Simulation summary

Q: What does PBEsol + Landauer transport give for C at the asymmetric 35.4° grain boundary (1 -4 1)/(-11 -4 5) (Σ27) in bcc Mo (lowest arrangement found, 6.33 solute atoms per nm²) (remark: the same calculation in r2SCAN missed its lab check on pure metals' clean boundaries; the solute changed the boundary's structure)?
A: The ΔγGB (specific resistance change from the clean GB) is 0.241 fΩ m², the specific resistance is 1.15 fΩ m², the R̄ (incident from (1 4̄ 1) grain) is 59.4 %, the R̄ (incident from (1̄1 4̄ 5) grain) is 58.9 % and the G/A (Landauer) is 0.5145 ×10¹⁵ S/m².

Q: What does r2SCAN + Landauer transport give for Al at the (21-31) twin boundary in hcp Ru (substituting for Ru, 3.21 solute atoms per nm²) (remark: this method missed its lab check on pure metals' clean boundaries; may not be converged)?
A: The ΔγGB (specific resistance change from the clean GB) is 0.183 fΩ m², the specific resistance is 0.950 fΩ m², the mean electron reflectivity is 59.0 % and the G/A (Landauer) is 0.6210 ×10¹⁵ S/m².

Task: estimate the LAK + Landauer transport result for the O-doped Σ13 (320)[001] symmetric tilt GB in fcc Cu (at interstitial sites, 4.34 atoms nm⁻² of solute) (remark: the same calculation in r2SCAN missed its lab check on pure metals' clean boundaries; the solute changed the boundary's structure; may not be converged).
Answer: ΔγGB (specific resistance change from the clean GB) 0.638 fΩ m², specific resistance 0.759 fΩ m², mean electron reflectivity 46.9 % and G/A (Landauer) 0.6178 ×10¹⁵ S/m²